According to hybrid DFT (HSE06), CdZn4S4Se (R3m, No. 160) has a calculated minimum direct band gap of 1.819 eV.
According to DFT (r2SCAN), CsRbAuCl (F-43m, No. 216) has a calculated minimum direct band gap of 3.782 eV.
At the HSE12s level, Cu2SnTe3 (Imm2, No. 44) (+1.6% biaxial strain in (001), no Poisson relaxation) (remark: doubtful) shows a calculated minimum direct band gap of 0.342 eV.
According to GW (G₀W₀@r2SCAN), InVO4 (Cmcm, No. 63) (shear strain of +2.25% between the [010] and [001] directions) has a calculated minimum direct band gap of 5.480 eV.